[HSE06 ΔSCF on r2SCAN geometries] reduced-density amorphous InGaZnO4 (ρ = 5.24 g cm⁻³), Ga atom (neighbours O at 1.92, 1.93, 2.03 and 2.15 Å; H at 1.59 Å; nearest metal Zn at 2.95 Å; 1.59 Å from the defect) at an O vacancy holding two H (charge 0; as two H on metals; the missing O was bonded to 2 Ga and 1 Zn; nearest metals Ga at 1.9 Å, Zn at 2.1 Å, Ga at 2.2 Å, In at 3.4 Å and Ga at 3.7 Å) (remark: not checked against measurements; a learned potential made the glass): Ga 2p XPS binding energy shift vs. the mean over Ga atoms in the defect-free film = 0.28 eV
[HSE] CaPtGe (Pnma), r2SCAN structure, axes b < a < c: G/A (ballistic) across (001) = 0.398 ×10¹⁵ S/m², G/A (ballistic) across (100) = 0.316 ×10¹⁵ S/m², G/A (ballistic) across (010) = 0.486 ×10¹⁵ S/m², G/A (ballistic) across (110) = 0.450 ×10¹⁵ S/m², G/A (ballistic) across (101) = 0.398 ×10¹⁵ S/m², G/A (ballistic) across (011) = 0.482 ×10¹⁵ S/m²